r2SCAN+rVV10, against HSE06's band edges predicts that a substitutional P impurity at the S site in Ge₂SeS in Pmc2₁ has an acceptor level above the VBM of 0.09 eV and a distance of the deepest charge transition level from the closer band edge of 0.09 eV.
r2SCAN gives Ti₂MoIn in P4/mmm a cell volume per atom of 17.4 A^3/atom.